Simulation summary

Zr5AgSn3 (space group P63/mcm), neutral Ag vacancy, 36-atom cell, from the pure elements / PET-OMat-S (machine-learned potential) / energy of formation: 0.4 eV
PdSbSr (space group No. 194), (11-20) face, film 6.7 angstroms in thickness / PET-OMat-S (machine-learned potential) / surface energy γ: 0.8 J m⁻²
CNNaS (space group No. 62), Cl replacing S (Cl_S), on 1 of 8 sublattice sites / DFT-LDA (remark: doubtful: it includes the strain energy of another functional's geometry) / substitutional energy: 1.1 eV
ordered AlP0.5As0.5 (space group No. 115), neutral P vacancy defect (Vac_P), 32-atom supercell / DFT-LDA (remark: doubtful: the moment doesn't fit the electron count, so bands are partly filled on this k-mesh) / M_tot per cell: 0.628 Bohr magnetons / largest atomic spin magnetic moment: 0.023 Bohr magnetons
La2OSe2 (space group No. 63) / SevenNet-l3i5+D3(BJ) (machine-learned potential) / Debye temperature (elastic): 251.8 K
ordered Mg2Sn0.5Ge0.5O4 (space group No. 216) / TM / volume per atom: 11 A^3/atom
ordered GaP0.25As0.25Sb0.5 (space group No. 25), neutral As on the Ga site (As_Ga) (next to 2 P and 2 Sb), 32-atom simulation cell, with respect to the elemental phases / DFT (r2SCAN) / energy of formation: 1.6 eV
MgNiO3 (space group R-3) / DD-RSH-CAM / calculated largest gap near EF: 3.881 eV / calculated electronic gap between occupied and empty levels: 3.881 eV
InGa4AsSb4 (space group Cm), neutral Ga vacancy (site 4 of 4), 30-atom cell, from the pure elements / vdW-DF-C09 (remark: doubtful: it includes the strain energy of another functional's geometry) / energy of formation: 1.8 eV
Fe4Mn3 (space group No. 160) / PBEsol+DMFT (remark: not the ground state) / highest long-lived on-site d-electron moment in the paramagnetic (PM) phase: 3.043 Bohr magnetons / largest instantaneous d-shell magnetic moment: 3.363 Bohr magnetons
AsLaPt (space group No. 194), Al replacing Pt (Al_Pt), on 1 of 8 sublattice sites / DFT (PBEsol) / electronic density of states near the Fermi level (within about 0.4 eV): 0.514 states/eV per atom
Sc2Pt3Al (space group R-3m) / HSE03 / electronic density of states near the Fermi level (within about 0.4 eV): 0.411 states/eV per atom
BaCl4Pb (space group No. 123), (101) face, film 4.1 angstroms in thickness / optB88-vdW / E_vac − E_VBM: 6.8 eV
K2HgCl4 (space group C2/m), (001) surface, 6.9 Å film / DFT (PBEsol) / surface energy γ: 0.1 J m⁻²
Se8SnTi2Zr, neutral Se vacancy defect (Vac_Se) (next to 1 Sn and 2 Ti) in a sheet, 24-atom supercell / DFT-LDA (remark: doubtful) / EA: 5.6 eV
YCuMnGe2 (space group I-4m2), neutral Cu vacancy, 25-atom cell / HSE12s / electronic density of states near the Fermi level (within about 0.4 eV): 0.296 states/eV per atom / spin polarization ratio near the Fermi energy: -35.35 % / M_tot per cell: 21.27 Bohr magnetons / largest atomic spin magnetic moment: 4.265 Bohr magnetons
GeS2Se4Sn2, ultrathin sheet / DFT (PBEsol) / calculated largest gap near EF: 0.394 eV / calculated electronic gap between occupied and empty levels: 0.394 eV
AlMnV4 (space group No. 123), Nb replacing vanadium (Nb_V) (next to 4 Al, 1 Mn and 9 V), on 1 of 16 sublattice sites / DFT (PBEsol) / electronic density of states near the Fermi level (within about 0.4 eV): 1.052 states/eV per atom
AgNb3O8 (space group Cm), S substituting for O (site 7 of 8), 12.5% S / optB86b-vdW / calculated largest gap near EF: 1.734 eV / calculated electronic gap between occupied and empty levels: 1.734 eV
V5S8 (space group C2/m), Lu substituting for V (site 3 of 3), 1 in 10 / MACE-MPA-0 (machine-learned potential) / substitutional energy: -1.6 eV
CdAt3 (space group C2), neutral At vacancy (site 1 of 4), 32-atom cell / HLE17 / calculated electronic gap between occupied and empty levels: 0.839 eV
GeSi8C (space group Cm) / hybrid DFT (HSE06) / E_form: 0.1 eV/atom
NiAg2Zn5 (space group I4/mmm), (100) surface, 8.0 Å film / DFT (r2SCAN) / work function φ: 4.2 eV
ordered GeS0.25Se0.5Te0.25 (space group No. 6), ultrathin sheet, 1-layer / hybrid DFT (HSE06) / calculated E_gap: 1.7 eV